First-principles data

β-Si₃N₄, O atom occupying a N lattice site next to a P atom occupying a Si lattice site (ON–PSi), charge -1, spin 1/2, on the N site with 3 Si at a mean 1.73 Å, about C1 symmetry, nucleus: N with 3 Si at 1.72 to 1.74 Å, 3.03 Å from the atom with the most spin; PBEsol on HSE06 geometries (remark: this charge is never the stable one); isotropic hyperfine parameter A_iso of ¹⁴N 4.02 MHz; ¹⁴N anisotropic hyperfine constant b (A∥ = a + 2b) 1.77 MHz; ¹⁴N nuclear quadrupole coupling constant -2.26 MHz; spin-up minus spin-down electron count in the atom's Voronoi cell 0.044 electrons